Calculated properties

| Compound | Space group | Case | Method | Result |
|---|---|---|---|---|
| ordered Ga₀.₂₅Al₀.₇₅P | #215 | Re(Al), alloy with an ordered atomic arrangement | HSE06 | nearest-neighbour Re–P distance, charge state +2 2.30 Å; displacement of Re from the lattice site in charge state +2 0.02 Å; nearest-neighbour Re–P distance, charge state +1 2.30 Å; displacement of Re from the lattice site in charge state +1 0.01 Å; nearest-neighbour Re–P distance, charge state 0 2.30 Å; displacement of Re from the lattice site in charge state 0 0.01 Å |
| GaP | - | Re(Ga) | r²SCAN | nearest-neighbour Re–P distance, charge state +1 2.31 Å; displacement of Re from the lattice site in charge state +1 0.04 Å; nearest-neighbour Re–P distance, charge state 0 2.30 Å; displacement of Re from the lattice site in charge state 0 0.03 Å; nearest-neighbour Re–P distance, charge state -1 2.28 Å; displacement of Re from the lattice site in charge state -1 0.08 Å |